Relaxed structures from a DFT study of these cases:
- N on O's site with added H near the interface of amorphous Al2O3 on β-Ga2O3(-201)
- N on O's site near the interface of amorphous Al2O3 on β-Ga2O3(-201)

They can include metastable forms and reference structures, such as a clean host or a free molecule. Learned potentials proposed many of the starting structures, and made any amorphous part.

A periodic cell (Al48Ga60NO161, charge +3), relaxed in r2SCAN:
270
Lattice="10.5862 0 0 0.3246 10.5813 0 0 0 25.3893" pbc="T T T"
Al 0.474 9.907 0.043
Ga 5.961 8.672 0.141
Ga 3.673 6.651 0.217
Ga 7.835 0.134 0.449
Ga 9.883 2.24 0.364
Ga 1.697 4.221 0.458
O 3.387 4.848 0.819
O 5.451 6.927 0.786
O 7.61 9.054 1.036
O 0.994 2.65 1.085
O 0.406 5.498 1.083
O 4.765 9.949 1.104
O 9.597 0.454 1.187
O 3.885 1.904 1.239
O 6.209 4.005 1.151
O 8.391 6.121 1.171
O 6.654 1.428 1.263
O 2.611 7.688 1.287
O 10.494 8.478 1.315
O 1.851 10.416 1.318
O 8.821 3.379 1.42
Ga 6.474 5.867 2.021
Ga 4.345 3.752 2.091
Ga 2.083 1.594 2.244
Ga 8.702 8.009 2.199
Ga 3.212 9.269 2.186
Ga 1.044 7.176 2.26
Ga 5.07 0.792 2.435
Ga 7.272 2.893 2.492
Ga 9.389 4.941 2.5
Ga 10.847 10.105 2.645
O 4.941 5.31 3.124
O 2.764 3.211 3.161
O 7.117 7.359 3.154
O 3.318 0.382 3.303
O 5.505 2.528 3.337
O 9.897 6.711 3.27
O 7.662 4.638 3.361
O 2.081 6.026 3.435
O 4.292 8.182 3.42
O 1.494 8.826 3.415
O 0.631 1.073 3.497
O 9.259 9.441 3.46
O 6.462 10.249 3.506
O 8.33 1.76 3.601
O 10.529 3.921 3.58
Ga 3.788 6.495 3.977
Ga 5.988 8.535 4.03
Ga 1.665 4.355 4.087
Ga 7.795 0.099 4.168
Ga 10.01 2.26 4.166
Ga 9.759 6.882 5.146
Ga 3.195 0.528 5.165
Ga 5.377 2.654 5.202
Ga 7.559 4.771 5.218
Ga 1.386 8.958 5.26
O 4.898 0.964 5.72
O 9.265 5.206 5.733
O 0.854 7.282 5.75
O 7.077 3.083 5.756
O 3.074 9.435 5.752
O 4.224 3.856 5.941
O 1.495 4.498 5.946
O 6.406 5.971 5.942
O 3.669 6.614 5.876
O 5.866 8.713 5.907
O 7.684 0.264 6.006
O 2.062 1.728 5.966
O 9.865 2.395 6.01
O 8.609 8.058 5.955
O 10.788 10.174 5.98
Ga 0.497 1.148 6.988
Ga 8.103 2.036 7.026
Ga 2.679 3.269 6.981
Ga 10.285 4.151 6.999
Ga 4.854 5.393 6.954
Ga 1.902 6.239 6.969
Ga 7.051 7.492 6.969
Ga 4.102 8.357 6.95
Ga 9.229 9.599 6.991
Ga 6.257 10.491 6.978
O 9.309 0.783 8.017
O 6.547 1.452 8.025
O 0.917 2.914 7.995
O 8.73 3.575 8.04
O 3.112 5.038 7.998
O 0.345 5.671 8.016
O 5.279 7.129 7.985
O 2.522 7.794 7.962
O 7.462 9.233 7.994
O 4.719 9.9 7.982
O 1.532 0.076 8.207
O 3.724 2.213 8.214
O 5.895 4.339 8.226
O 8.078 6.428 8.231
O 10.251 8.549 8.246
Ga 3.232 0.52 8.736
Ga 5.407 2.664 8.796
Ga 7.578 4.768 8.839
Ga 9.773 6.862 8.798
Ga 1.375 8.976 8.771
Ga 0.776 3.068 9.846
Ga 7.351 9.36 9.846
Ga 9.195 0.93 9.867
Ga 2.998 5.17 9.868
Ga 5.179 7.238 9.853
O 0.305 1.378 10.405
O 2.481 3.489 10.403
O 6.865 7.689 10.432
O 4.685 5.584 10.477
O 8.995 9.863 10.498
O 3.112 0.639 10.588
O 10.205 4.25 10.646
O 4.004 8.438 10.604
O 1.235 9.118 10.633
O 6.212 10.572 10.627
O 8.053 2.101 10.712
O 5.318 2.792 10.671
O 7.469 4.896 10.711
O 1.824 6.362 10.652
O 9.66 7.021 10.666
Ga 1.341 0.29 11.606
Ga 6.461 1.548 11.625
Ga 3.528 2.426 11.618
Ga 2.445 7.892 11.648
Ga 4.63 9.987 11.575
Ga 8.657 3.679 11.719
Ga 0.259 5.787 11.663
Ga 7.89 6.652 11.718
Ga 10.084 8.755 11.671
Ga 5.732 4.533 11.803
O 4.658 1.157 12.638
O 2.007 1.798 12.618
O 2.85 9.62 12.644
O 10.658 10.329 12.644
O 4.125 3.952 12.671
O 6.333 6.105 12.743
O 8.52 8.215 12.683
O 9.146 5.463 12.767
O 0.677 7.585 12.788
O 5.667 8.931 12.831
O 9.749 2.608 12.859
O 6.998 3.362 12.873
O 1.306 4.725 12.854
O 3.442 6.88 12.955
N 7.272 0.665 13.216
Ga 0.875 3.023 13.315
Ga 9.204 0.951 13.394
Ga 2.984 5.172 13.442
Ga 5.139 7.298 13.455
Ga 7.343 9.341 13.452
Al 4.668 1.09 14.389
O 6.578 1.285 14.439
Al 2.787 9.714 14.406
Al 9.234 5.522 14.566
Al 0.57 7.699 14.596
Al 7.103 3.272 14.75
O 4.457 10.078 14.898
O 8.793 3.891 15.084
O 0.255 6.029 15.117
O 1.363 0.268 15.171
O 9.2 1.086 15.241
O 0.962 2.93 15.161
O 5.748 4.424 15.21
O 2.165 8.255 15.176
O 3.726 2.262 15.34
O 2.971 5.067 15.256
O 8.042 6.631 15.307
O 5.356 7.34 15.313
O 7.326 9.393 15.318
O 9.991 8.794 15.46
Al 6.436 6.005 15.843
Al 2.04 1.717 15.952
Al 7.267 0.608 16.135
Al 9.962 2.808 16.06
Al 4.132 3.898 16.085
Al 5.571 8.999 16.179
Al 10.514 10.417 16.221
Al 1.453 5.212 16.425
Al 8.456 8.161 16.36
O 7.29 2.438 16.467
O 5.61 0.168 16.928
Al 2.341 8.359 16.975
O 10.613 4.196 17.139
O 0.113 1.465 17.162
O 3.967 9.063 17.267
O 8.723 10.438 17.323
O 2.68 4.172 17.396
O 6.872 5.289 17.384
O 1.54 6.814 17.363
O 6.78 8.115 17.375
O 2.656 1.087 17.545
O 1.062 9.539 17.473
O 5.061 3.512 17.704
O 9.32 7.156 17.694
Al 4.121 0.151 17.884
Al 6.885 3.419 17.931
Al 1.12 0.522 18.287
Al 8.215 5.887 18.334
Al 3.778 4.114 18.736
Al 0.34 7.367 18.694
O 8.495 4.133 18.765
Al 7.776 0.438 18.915
Al 10.261 4.058 18.853
O 6.701 1.89 19.072
Al 6.634 8.196 19.142
O 4.433 0.423 19.629
O 10.674 5.709 19.55
O 2.072 7.891 19.646
O 4.143 5.548 19.68
O 7.516 6.729 19.727
O 4.924 8.302 19.722
O 7.544 9.56 19.778
O 0.478 2.847 19.856
O 10.275 8.579 19.924
O 1.139 0.177 19.954
O 9.137 0.654 19.981
O 3.49 2.908 20.001
Al 3.588 7.163 20.138
Al 5.251 2.059 20.237
Al 1.952 3.051 20.833
Al 4.449 9.7 20.785
O 5.832 3.697 20.935
Al 1.249 9.092 20.87
Al 10.564 1.261 20.962
Al 9.04 9.542 20.97
Al 5.025 5.277 21.333
Al 0.319 5.771 21.306
Al 7.985 6.449 21.416
O 1.668 4.636 21.675
O 2.931 9.423 21.749
O 9.234 5.189 21.834
O 4.077 6.838 21.82
O 5.437 1.448 21.935
O 10.617 10.195 21.945
O 1.56 1.805 21.971
O 0.879 7.301 21.983
O 8.647 7.988 21.963
O 6.398 6.216 22.081
O 5.557 9.292 22.088
O 9.496 2.174 22.242
O 8.155 10.527 22.34
Al 5.613 3.098 22.748
O 4.29 4.356 22.737
Al 6.161 0.047 22.757
Al 5.473 7.619 22.839
Al 8.886 3.708 22.915
Al 2.659 4.737 23.178
Al 9.266 0.616 23.263
O 7.187 3.663 23.486
Al 3.104 9.392 23.556
Al 1.744 1.701 23.707
Al 0.978 7.345 23.73
Al 8.629 8.239 23.729
O 6.91 7.936 24.009
O 3.058 0.508 24.102
O 2.066 3.39 24.161
O 2.202 6.119 24.205
O 9.872 6.997 24.25
O 4.268 8.145 24.196
O 1.525 8.928 24.252
O 0.237 1.002 24.365
O 5.271 2.37 24.395
O 9.751 4.107 24.421
O 9.415 9.692 24.419
O 6.204 10.478 24.508
O 8.266 1.645 24.682
Al 4.48 0.934 25.167
Al 6.814 2.848 25.158
Al 9.589 5.62 25.319

A periodic cell (Al48Ga60NO161, charge -1), relaxed in r2SCAN:
270
Lattice="10.5862 0 0 0.3246 10.5813 0 0 0 25.3893" pbc="T T T"
Al 0.467 9.932 0.029
Ga 5.976 8.677 0.125
Ga 3.685 6.654 0.222
Ga 9.884 2.251 0.348
Ga 7.834 0.141 0.419
Ga 1.697 4.231 0.45
O 3.386 4.851 0.825
O 5.456 6.935 0.784
O 7.614 9.071 1.033
O 0.991 2.664 1.087
O 0.406 5.512 1.073
O 4.771 9.948 1.106
O 9.599 0.463 1.177
O 3.888 1.906 1.244
O 6.211 4.016 1.167
O 8.396 6.129 1.165
O 6.659 1.429 1.268
O 2.616 7.689 1.286
O 10.497 8.487 1.309
O 1.857 10.424 1.315
O 8.815 3.383 1.407
Ga 6.463 5.878 2.028
Ga 4.348 3.756 2.096
Ga 2.086 1.595 2.236
Ga 8.699 8.019 2.187
Ga 3.221 9.27 2.176
Ga 1.048 7.182 2.255
Ga 5.076 0.786 2.429
Ga 7.278 2.891 2.492
Ga 9.389 4.941 2.485
Ga 10.852 10.106 2.632
O 4.946 5.304 3.133
O 2.77 3.206 3.164
O 7.129 7.354 3.153
O 3.324 0.378 3.303
O 5.512 2.52 3.341
O 9.904 6.711 3.26
O 7.675 4.632 3.363
O 2.087 6.019 3.424
O 4.301 8.175 3.412
O 1.497 8.826 3.41
O 0.638 1.071 3.486
O 9.267 9.441 3.45
O 6.47 10.242 3.504
O 8.343 1.752 3.592
O 10.537 3.917 3.562
Ga 3.794 6.488 3.972
Ga 5.997 8.525 4.025
Ga 1.67 4.351 4.083
Ga 7.805 0.092 4.164
Ga 10.021 2.257 4.159
Ga 9.762 6.883 5.141
Ga 3.201 0.516 5.169
Ga 5.387 2.643 5.208
Ga 7.571 4.765 5.221
Ga 1.386 8.951 5.259
O 4.91 0.946 5.705
O 7.092 3.07 5.738
O 9.284 5.199 5.712
O 0.867 7.266 5.727
O 3.081 9.417 5.735
O 4.232 3.839 5.945
O 1.506 4.481 5.941
O 6.416 5.957 5.949
O 3.677 6.597 5.87
O 8.611 8.057 5.941
O 5.871 8.698 5.898
O 7.696 0.254 5.996
O 2.071 1.715 5.967
O 9.887 2.387 5.999
O 10.797 10.168 5.974
Ga 4.105 8.344 6.948
Ga 0.511 1.131 7.002
Ga 8.118 2.026 7.022
Ga 2.693 3.245 6.996
Ga 10.303 4.143 6.994
Ga 4.866 5.374 6.965
Ga 1.908 6.23 6.968
Ga 7.063 7.486 6.974
Ga 9.24 9.588 7.001
Ga 6.264 10.477 6.982
O 2.531 7.779 7.95
O 9.327 0.776 8.004
O 6.553 1.443 7.99
O 0.931 2.898 8.002
O 8.739 3.583 7.991
O 3.117 5.018 7.994
O 0.356 5.662 7.999
O 5.286 7.117 7.982
O 7.466 9.224 7.989
O 4.713 9.888 7.958
O 1.56 0.051 8.204
O 3.748 2.176 8.209
O 5.911 4.302 8.213
O 8.102 6.412 8.204
O 10.292 8.507 8.195
Ga 3.253 0.495 8.78
Ga 5.425 2.63 8.822
Ga 7.591 4.754 8.821
Ga 9.787 6.847 8.809
Ga 1.389 8.957 8.788
Ga 9.186 0.923 9.877
Ga 0.795 3.041 9.872
Ga 2.992 5.146 9.874
Ga 5.178 7.253 9.86
Ga 7.341 9.376 9.868
O 0.309 1.35 10.398
O 2.507 3.457 10.402
O 4.689 5.575 10.431
O 6.873 7.686 10.414
O 9.057 9.793 10.37
O 5.793 0 10.511
O 8.032 2.187 10.533
O 3.098 0.631 10.624
O 10.223 4.253 10.616
O 3.994 8.438 10.599
O 1.254 9.086 10.635
O 5.312 2.758 10.677
O 7.485 4.919 10.673
O 1.833 6.338 10.653
O 9.677 6.995 10.662
Ga 1.346 0.279 11.642
Ga 6.52 1.487 11.624
Ga 4.64 9.989 11.626
Ga 3.536 2.401 11.682
Ga 8.668 3.66 11.659
Ga 5.712 4.528 11.728
Ga 0.261 5.77 11.688
Ga 7.895 6.638 11.724
Ga 2.453 7.874 11.662
Ga 10.066 8.759 11.694
O 1.973 1.815 12.637
O 4.665 1.159 12.713
O 6.949 3.369 12.739
O 4.13 3.959 12.67
O 6.322 6.08 12.705
O 8.53 8.15 12.684
O 2.881 9.6 12.669
O 10.732 10.288 12.651
N 7.485 0.488 12.818
O 9.726 2.594 12.822
O 9.135 5.411 12.779
O 0.695 7.529 12.781
O 5.67 8.904 12.816
O 1.306 4.681 12.852
O 3.464 6.843 12.944
Ga 9.162 0.906 13.319
Ga 0.817 3.003 13.397
Ga 7.368 9.413 13.373
Ga 2.971 5.152 13.459
Ga 5.162 7.28 13.466
Al 2.813 9.726 14.435
Al 4.686 1.201 14.506
Al 6.897 3.373 14.524
Al 9.149 5.476 14.6
Al 0.575 7.633 14.59
O 4.47 10.143 14.954
O 6.284 1.782 15.052
O 8.551 3.856 15.098
O 0.201 5.965 15.118
O 1.324 0.235 15.163
O 9.128 1.003 15.204
O 0.76 2.919 15.23
O 5.674 4.526 15.208
O 2.182 8.225 15.152
O 2.892 5.043 15.271
O 8.027 6.656 15.324
O 5.336 7.362 15.316
O 7.275 9.454 15.265
O 3.538 2.3 15.355
O 10.011 8.746 15.395
Al 6.439 6.061 15.916
Al 1.878 1.712 16.013
Al 7.337 0.647 16.078
Al 4.08 3.886 16.089
Al 9.655 2.7 16.209
Al 5.589 9.042 16.158
Al 10.521 10.351 16.16
Al 1.366 5.14 16.44
Al 8.468 8.292 16.401
Al 2.36 8.295 16.951
O 5.675 0.103 17.085
O 0.141 1.366 17.137
O 7.999 2.212 17.12
O 10.484 4.166 17.188
O 8.749 10.181 17.222
O 1.525 6.771 17.349
O 6.758 8.051 17.34
O 3.965 9.031 17.266
O 2.652 4.157 17.432
O 6.932 5.233 17.394
O 1.057 9.434 17.46
O 2.633 1.023 17.553
O 5.099 3.506 17.668
O 9.322 7.187 17.699
Al 4.117 0.124 17.916
Al 6.981 3.395 18.09
Al 1.106 0.406 18.28
Al 8.209 5.946 18.351
Al 3.815 4.105 18.72
Al 0.334 7.426 18.673
Al 7.805 0.563 18.773
Al 10.22 4.105 18.915
O 8.468 4.261 18.993
Al 6.639 8.277 19.102
O 6.621 1.92 19.186
O 10.717 5.746 19.556
O 2.113 7.902 19.64
O 4.372 0.436 19.674
O 4.18 5.551 19.666
O 7.488 6.808 19.718
O 4.936 8.334 19.72
O 7.552 9.645 19.688
O 9.141 0.693 19.882
O 0.462 2.878 19.872
O 10.306 8.583 19.921
O 1.171 0.171 19.956
O 3.492 2.937 20.01
Al 3.619 7.169 20.11
Al 5.215 2.059 20.287
Al 1.942 3.066 20.823
Al 1.234 9.101 20.848
Al 9.054 9.615 20.843
Al 4.416 9.705 20.798
Al 10.526 1.276 20.89
O 5.817 3.714 20.99
Al 5.035 5.293 21.345
Al 0.335 5.821 21.3
Al 7.994 6.495 21.387
O 1.671 4.657 21.678
O 9.247 5.239 21.841
O 4.094 6.857 21.803
O 2.918 9.426 21.777
O 8.645 8.034 21.921
O 10.601 10.242 21.916
O 5.392 1.471 21.99
O 1.58 1.821 21.961
O 0.906 7.321 22.008
O 6.417 6.235 22.077
O 5.546 9.313 22.092
O 9.499 2.209 22.24
O 8.145 10.55 22.319
Al 6.162 0.066 22.75
Al 5.612 3.132 22.774
O 4.298 4.412 22.784
Al 5.49 7.636 22.826
Al 8.897 3.736 22.898
Al 9.267 0.641 23.209
Al 2.653 4.755 23.178
O 7.2 3.701 23.503
Al 3.11 9.405 23.563
Al 1.744 1.714 23.682
Al 0.982 7.365 23.739
Al 8.631 8.287 23.669
O 6.923 7.957 23.995
O 3.062 0.526 24.111
O 2.067 3.401 24.159
O 2.198 6.128 24.222
O 9.868 7.036 24.244
O 4.274 8.152 24.193
O 1.531 8.947 24.266
O 0.244 1.021 24.361
O 5.28 2.414 24.421
O 9.761 4.142 24.411
O 9.419 9.722 24.401
O 6.208 10.493 24.508
O 8.265 1.665 24.682
Al 4.498 0.965 25.155
Al 6.831 2.877 25.159
Al 9.59 5.651 25.301

A periodic cell (Al48Ga60NO161, net moment 1 μB), relaxed in r2SCAN:
270
Lattice="10.5862 0 0 0.3246 10.5813 0 0 0 25.3893" pbc="T T T"
Al 0.464 9.929 0.028
Ga 5.973 8.675 0.124
Ga 3.681 6.654 0.218
Ga 9.88 2.251 0.347
Ga 7.832 0.139 0.42
Ga 1.692 4.231 0.444
O 3.381 4.851 0.824
O 5.451 6.936 0.787
O 7.607 9.071 1.037
O 0.986 2.667 1.087
O 0.401 5.511 1.074
O 4.766 9.947 1.104
O 9.595 0.464 1.179
O 3.883 1.906 1.239
O 6.208 4.014 1.161
O 8.391 6.13 1.164
O 6.654 1.428 1.266
O 2.613 7.687 1.286
O 10.492 8.487 1.311
O 1.852 10.424 1.314
O 8.815 3.382 1.41
Ga 6.46 5.878 2.023
Ga 4.344 3.756 2.088
Ga 2.081 1.596 2.231
Ga 1.043 7.181 2.247
Ga 8.695 8.018 2.185
Ga 3.217 9.27 2.168
Ga 5.072 0.786 2.42
Ga 7.274 2.892 2.483
Ga 9.386 4.941 2.48
Ga 10.846 10.106 2.629
O 4.943 5.304 3.131
O 2.767 3.204 3.165
O 7.125 7.355 3.158
O 3.32 0.38 3.298
O 5.507 2.521 3.334
O 9.899 6.711 3.26
O 7.669 4.634 3.358
O 2.077 6.025 3.43
O 4.293 8.182 3.417
O 1.493 8.827 3.409
O 0.633 1.071 3.489
O 9.263 9.44 3.456
O 6.46 10.249 3.509
O 8.332 1.759 3.598
O 10.527 3.923 3.57
Ga 3.788 6.491 3.959
Ga 5.992 8.529 4.017
Ga 1.665 4.352 4.073
Ga 7.799 0.095 4.156
Ga 10.015 2.258 4.151
Ga 9.756 6.884 5.132
Ga 3.195 0.523 5.156
Ga 5.379 2.65 5.193
Ga 7.562 4.77 5.209
Ga 1.384 8.955 5.25
O 4.897 0.959 5.713
O 7.077 3.082 5.747
O 9.269 5.207 5.723
O 0.851 7.28 5.743
O 3.072 9.432 5.748
O 4.225 3.844 5.94
O 1.496 4.488 5.937
O 6.41 5.965 5.943
O 3.669 6.606 5.866
O 8.611 8.057 5.95
O 5.868 8.709 5.899
O 7.69 0.259 5.996
O 2.063 1.719 5.962
O 9.874 2.388 5.998
O 10.795 10.167 5.983
Ga 4.856 5.384 6.945
Ga 4.101 8.352 6.941
Ga 0.507 1.136 6.988
Ga 8.109 2.029 7.01
Ga 2.682 3.253 6.977
Ga 10.293 4.146 6.986
Ga 1.903 6.234 6.957
Ga 7.056 7.49 6.961
Ga 9.235 9.591 6.988
Ga 6.257 10.484 6.971
O 9.318 0.776 8.005
O 6.548 1.446 7.999
O 0.921 2.903 7.994
O 8.734 3.576 8.005
O 3.11 5.025 7.987
O 0.351 5.665 8.002
O 5.281 7.127 7.975
O 2.527 7.782 7.954
O 7.465 9.233 7.992
O 4.718 9.891 7.973
O 1.546 0.064 8.214
O 3.726 2.19 8.204
O 5.897 4.323 8.207
O 8.089 6.425 8.212
O 10.262 8.537 8.24
Ga 3.245 0.504 8.763
Ga 5.407 2.649 8.782
Ga 7.582 4.762 8.805
Ga 9.781 6.851 8.795
Ga 1.385 8.963 8.774
Ga 5.172 7.26 9.843
Ga 9.191 0.93 9.858
Ga 0.788 3.05 9.854
Ga 2.982 5.158 9.856
Ga 7.337 9.373 9.85
O 0.304 1.362 10.405
O 2.492 3.473 10.4
O 4.674 5.592 10.431
O 6.864 7.693 10.42
O 9.001 9.853 10.48
O 5.831 0.003 10.567
O 3.11 0.641 10.618
O 8.031 2.155 10.583
O 5.289 2.783 10.645
O 10.216 4.253 10.616
O 3.999 8.447 10.603
O 1.249 9.095 10.632
O 7.474 4.911 10.667
O 1.825 6.348 10.652
O 9.669 7.004 10.658
Ga 1.357 0.284 11.623
Ga 6.469 1.548 11.604
Ga 4.639 9.988 11.621
Ga 3.525 2.416 11.66
Ga 8.67 3.666 11.652
Ga 5.7 4.542 11.709
Ga 0.26 5.772 11.679
Ga 7.89 6.634 11.706
Ga 2.456 7.877 11.656
Ga 10.088 8.739 11.677
O 1.983 1.814 12.637
O 10.732 10.284 12.642
O 4.703 1.171 12.697
O 6.935 3.327 12.722
O 4.13 3.961 12.662
O 6.325 6.074 12.707
O 8.534 8.158 12.677
O 2.879 9.61 12.662
N 7.507 0.468 12.817
O 9.73 2.596 12.824
O 1.304 4.69 12.846
O 9.125 5.417 12.765
O 0.689 7.537 12.783
O 5.674 8.901 12.823
O 3.458 6.849 12.943
Ga 9.246 0.912 13.353
Ga 0.831 3.014 13.392
Ga 7.361 9.335 13.42
Ga 2.97 5.154 13.455
Ga 5.154 7.271 13.466
Al 2.797 9.73 14.432
Al 4.672 1.196 14.497
Al 6.904 3.371 14.516
Al 9.147 5.493 14.588
Al 0.568 7.641 14.598
O 6.335 1.715 14.928
O 4.459 10.14 14.932
O 1.309 0.248 15.149
O 8.558 3.869 15.062
O 0.196 5.971 15.111
O 9.111 0.99 15.195
O 0.756 2.923 15.222
O 5.68 4.505 15.206
O 2.171 8.234 15.157
O 2.892 5.046 15.264
O 8.02 6.669 15.315
O 5.338 7.361 15.314
O 7.271 9.47 15.267
O 3.548 2.3 15.353
O 9.995 8.754 15.402
Al 6.44 6.054 15.911
Al 1.87 1.718 16.01
Al 7.316 0.666 16.117
Al 4.072 3.89 16.094
Al 9.648 2.728 16.207
Al 5.569 9.046 16.166
Al 10.514 10.355 16.175
Al 1.363 5.15 16.441
Al 8.463 8.287 16.424
O 5.649 0.139 17.047
O 7.961 2.262 17.044
Al 2.349 8.307 16.963
O 0.118 1.378 17.13
O 10.479 4.174 17.183
O 8.728 10.204 17.241
O 1.512 6.778 17.342
O 6.752 8.079 17.344
O 3.958 9.048 17.257
O 2.651 4.159 17.425
O 6.929 5.243 17.393
O 2.616 1.038 17.549
O 1.05 9.458 17.453
O 5.096 3.504 17.663
O 9.314 7.184 17.703
Al 4.103 0.141 17.912
Al 6.975 3.397 18.085
Al 1.088 0.428 18.288
Al 8.212 5.934 18.36
Al 3.81 4.102 18.721
Al 0.332 7.411 18.689
Al 7.795 0.523 18.824
Al 10.22 4.094 18.916
O 8.466 4.243 18.981
Al 6.628 8.258 19.116
O 6.629 1.903 19.166
O 10.708 5.735 19.556
O 2.105 7.895 19.625
O 4.376 0.43 19.665
O 4.174 5.548 19.661
O 7.485 6.793 19.722
O 4.924 8.326 19.715
O 7.544 9.621 19.712
O 9.144 0.678 19.894
O 0.467 2.863 19.86
O 10.302 8.574 19.923
O 1.17 0.164 19.958
O 3.49 2.926 20.002
Al 3.609 7.162 20.115
Al 5.22 2.053 20.279
Al 1.942 3.056 20.822
Al 1.233 9.094 20.85
Al 4.414 9.701 20.796
Al 10.529 1.265 20.904
Al 9.058 9.593 20.87
O 5.818 3.707 20.971
Al 5.032 5.285 21.339
Al 0.33 5.809 21.305
Al 7.99 6.484 21.396
O 1.668 4.648 21.672
O 9.244 5.227 21.839
O 4.088 6.848 21.802
O 2.916 9.416 21.77
O 8.646 8.021 21.928
O 10.603 10.229 21.923
O 5.399 1.462 21.978
O 1.575 1.813 21.959
O 0.906 7.313 22.003
O 6.41 6.227 22.077
O 5.545 9.304 22.087
O 9.498 2.2 22.24
O 8.145 10.539 22.322
Al 6.161 0.056 22.749
Al 5.611 3.123 22.765
O 4.293 4.396 22.768
Al 5.484 7.629 22.828
Al 8.894 3.726 22.899
Al 9.263 0.636 23.217
Al 2.652 4.748 23.173
O 7.196 3.694 23.495
Al 3.104 9.399 23.56
Al 1.74 1.709 23.682
Al 0.979 7.359 23.736
Al 8.627 8.28 23.678
O 6.918 7.951 23.995
O 3.057 0.52 24.105
O 2.064 3.396 24.156
O 2.194 6.121 24.219
O 9.867 7.03 24.243
O 4.268 8.146 24.191
O 1.527 8.941 24.264
O 0.239 1.017 24.362
O 5.275 2.407 24.412
O 9.757 4.135 24.412
O 9.415 9.717 24.406
O 6.202 10.487 24.505
O 8.261 1.662 24.68
Al 4.492 0.961 25.149
Al 6.823 2.873 25.151
Al 9.585 5.647 25.3
